DFT results

SevenNet-0 (machine-learned potential) run on Ti₂ZnAl (space group P4/mmm, No. 123) (remark: without LO-TO splitting) finished: highest phonon wavenumber at q = 0 (without LO–TO splitting) = 313 cm⁻¹
optB88-vdW run on TiPt2S2Se4 (space group Cm) (remark: doubtful: the gap is so narrow that the bands may be inverted) finished: effective mass of electrons = 0.45 mₑ
TPSS run on Al₄N₃P (space group Pm, No. 6), under biaxial strain of +1.5% in the (001) plane finished: energy difference ΔE with respect to the unstrained lattice = 4.947 meV atom⁻¹, mean in-plane normal stress in the tension-positive convention = 4.213 GPa
PBEsol run on CoAu₂AgIn (space group P3m1, No. 156) finished: enthalpy of formation = 0.15 eV atom⁻¹
r²SCAN+SOC run on Cu₃SbS₄ (space group I4̄2m, No. 121), lattice parameters set to Cu₃SbSe₄ values finished: density of electronic states g(E) within roughly 0.2 eV on either side of the Fermi level = 0.334 states/eV per atom
HSE06 run on MgFeO₄ (space group Pnc2, No. 30) finished: maximum spin magnetic moment on a single atom = 2.491 μB
PET-MAD-S 1.6+D3(BJ) (machine-learned potential) run on Li₂CaMgBr₄Cl₂ (space group P1, No. 1), +2% uniaxial deformation along [010] finished: atomic volume = 24.3 Å³/atom
MACE-MPA-0 (machine-learned potential) run on VWO₅ (space group Amm2, No. 38), lattice parameters set to RuWO₅ values finished: lowest zone-centre optic mode frequency (negative when imaginary) = -477.0 cm⁻¹